amorphous In-Ga-Zn oxide (In:Ga:Zn = 1:3:2), Ga atom (bonded to 6 O; to 5 O without the defect; 2.44 Å from the defect) at interstitial H (charge -1; as a hydroxyl; nearest metals Zn at 2.4 Å, Ga at 2.4 Å, In at 2.7 Å, Zn at 2.8 Å and Zn at 2.8 Å)
functional: DFT-r2SCAN
remark: such values missed their lab check; a learned potential made the glass; metals trap two of the electrons, and in HSE06 such forms are almost never as stable as charge +1; the sign means little, as η is near 1
C_Q(⁷¹Ga): 15.3 MHz
electric field gradient asymmetry parameter: 0.93

amorphous indium gallium oxide with an atomic In:Ga ratio of 1:5, Ga atom (bonded to 5 O; 3.93 Å from the defect) at an O vacancy holding one H (charge +1; as H on metal; the missing O was bonded to 1 In and 2 Ga; nearest metals Ga at 1.7 Å, In at 2.2 Å, Ga at 2.8 Å, Ga at 3.0 Å and Ga at 3.3 Å)
functional: DFT-r2SCAN
remark: such values missed their lab check; a learned potential made the glass; includes a lasting rearrangement of the glass
C_Q(⁷¹Ga): 17.1 MHz
electric field gradient asymmetry parameter: 0.74

a-In–Ga–Zn–O with cation ratio In:Ga:Zn = 5:1:6, Ga atom (bonded to 4 O; 3.85 Å from the defect) at interstitial H (charge -1; as H on metal; nearest metals In at 1.9 Å, In at 2.1 Å, Zn at 2.7 Å, Zn at 2.9 Å and In at 3.1 Å)
functional: DFT-r2SCAN
remark: such values missed their lab check; a learned potential made the glass; usually not the lowest form at this charge
C_Q(⁷¹Ga): 12.0 MHz
electric field gradient asymmetry parameter: 0.82

a-In–Ga–Zn–O with cation ratio In:Ga:Zn = 2:1:2, Ga atom (bonded to 4 O at 1.80 to 1.90 Å), sample 5, generated by quenching, no defect introduced
functional: r2SCAN with semicore states
remark: such values missed their lab check; a learned potential made the glass
C_Q(⁷¹Ga): -20.3 MHz

amorphous In-Ga-Zn oxide (In:Ga:Zn = 1:1:4), Ga atom (bonded to 4 O; 3.32 Å from the defect) at an O vacancy with one H 2.1 Å away (charge -1; as H on metal; the missing O was bonded to 1 Ga and 2 Zn; the metals nearest to the vacant site are Ga at 1.5 Å, Zn at 1.6 Å, Zn at 1.9 Å, Ga at 3.3 Å and Zn at 3.4 Å)
functional: LAK on r2SCAN geometries
remark: such values missed their lab check; a learned potential made the glass; it may ionize in a larger cell; metals trap two of the electrons, and in HSE06 such forms are almost never as stable as charge +1
C_Q(⁷¹Ga): -9.5 MHz

amorphous indium gallium oxide with an atomic In:Ga ratio of 2:1, Ga atom (neighbours O at 1.82, 1.82, 1.89 and 1.89 Å; nearest metal In at 3.14 Å; 2.32 Å from the defect) at interstitial H (charge +1; as a hydroxyl; nearest metals Ga at 2.3 Å, In at 2.4 Å, Ga at 2.6 Å, In at 3.0 Å and In at 3.4 Å)
functional: LAK on r2SCAN geometries
remark: such values missed their lab check; a learned potential made the glass
C_Q(⁷¹Ga): -20.5 MHz
electric field gradient asymmetry parameter: 0.19

amorphous gallium zinc oxide with an atomic Ga:Zn ratio of 1:1, Ga atom (bonded to 3 O and 2 H; to 4 O without the defect; 1.87 Å from the defect) at an O vacancy holding two H (charge 0; as two H on metals; the missing O was bonded to 2 Ga and 1 Zn; nearest metals Ga at 1.8 Å, Ga at 1.9 Å, Zn at 2.4 Å, Zn at 2.6 Å and Ga at 3.4 Å)
functional: HSE06 on r2SCAN geometries
remark: such values missed their lab check; a learned potential made the glass; includes a lasting rearrangement of the glass
C_Q(⁷¹Ga): 36.2 MHz

a-In–Ga–Zn–O with cation ratio In:Ga:Zn = 10:1:1, Ga atom (bonded to 4 O; 3.39 Å from the defect) at interstitial H (charge -1; as H on metal; nearest metals Zn at 1.9 Å, Ga at 2.0 Å, In at 2.1 Å, In at 3.1 Å and In at 3.1 Å)
functional: DFT-r2SCAN
remark: such values missed their lab check; a learned potential made the glass; usually not the lowest form at this charge
C_Q(⁷¹Ga): -19.1 MHz
electric field gradient asymmetry parameter: 0.87

amorphous Ga2O3, Ga atom (bonded to 4 O; to 6 O without the defect; 3.90 Å from the defect) at interstitial H (charge -1; as a hydroxyl; nearest metals Ga at 2.4 Å, Ga at 2.6 Å, Ga at 2.6 Å, Ga at 2.7 Å and Ga at 2.8 Å)
functional: DFT-r2SCAN
remark: such values missed their lab check; a learned potential made the glass; metals trap two of the electrons; includes a lasting rearrangement of the glass
C_Q(⁷¹Ga): 28.1 MHz
electric field gradient asymmetry parameter: 0.14

amorphous In-Ga oxide (In:Ga = 1:1), Ga atom (bonded to 4 O; 3.92 Å from the defect) at interstitial H (charge -1; as H on metal; nearest metals Ga at 1.5 Å, In at 2.0 Å, In at 2.8 Å, Ga at 3.1 Å and In at 3.5 Å)
functional: HSE06 on r2SCAN geometries
remark: such values missed their lab check; a learned potential made the glass; usually not the lowest form at this charge
C_Q(⁷¹Ga): 17.0 MHz

amorphous Ga-Zn oxide (Ga:Zn = 1:2), Ga atom (neighbours O at 1.79, 1.80, 1.85 and 1.87 Å; nearest metal Zn at 3.21 Å; 2.52 Å from the defect) at interstitial H (charge +1; as a hydroxyl; nearest metals Zn at 2.5 Å, Ga at 2.5 Å, Zn at 2.6 Å, Zn at 2.9 Å and Zn at 3.1 Å)
functional: HSE06 on r2SCAN geometries
remark: such values missed their lab check; a learned potential made the glass
C_Q(⁷¹Ga): -12.2 MHz
electric field gradient asymmetry parameter: 0.89

a-In–Ga–Zn–O with cation ratio In:Ga:Zn = 1:4:1, Ga atom (bonded to 6 O; 3.47 Å from the defect) at interstitial H (charge +1; as a hydroxyl; nearest metals Ga at 2.3 Å, In at 2.8 Å, Ga at 3.0 Å, Zn at 3.1 Å and Ga at 3.2 Å)
functional: HSE06 on r2SCAN geometries
remark: such values missed their lab check; a learned potential made the glass; includes a lasting rearrangement of the glass; the sign means little, as η is near 1
C_Q(⁷¹Ga): -18.3 MHz